crystal & symmetry & theory & remark & result \\
\hline
rhombohedral YFeCo₂ & R3̄m, rhombohedral & DFT (r2SCAN) & - & density 7.31 g/cm³; energy above competing phases 49 meV/atom; cohesive energy 4.68 eV/atom; states at Fermi level 0.63 per eV per atom \\
KFe4Pa3O12 & Amm2 & r2SCAN+U & - & calculated least direct gap 1.77 eV \\
TlYZr3S8 & R-3m & r2SCAN+rVV10 & - & net moment 0.00 μB per atom \\
orthorhombic BaSrPtH₆ & Aea2, orthorhombic & DFT (r2SCAN) & - & volume 13.2 Å³ per atom \\
Cs3Y2Br9 & P-3m1 & r2SCAN+rVV10 & - & density 4.23 g/cm³; energy above competing phases 16 meV/atom; cohesive energy 3.90 eV/atom \\
Cs4Rb3Ni2F11 & I4/mmm & r2SCAN+U & - & net moment 0.00 μB per atom \\
hexagonal Nb₃Mo₄N₅ & P6̄m2, hexagonal & DFT (r2SCAN) & - & density 8.85 g/cm³; cohesive energy 6.30 eV/atom; states at Fermi level 0.38 per eV per atom \\
triclinic LiMoF₆ & P1̄, triclinic & r2SCAN+U & the magnetic order is undecided & net moment 0.12 μB per atom \\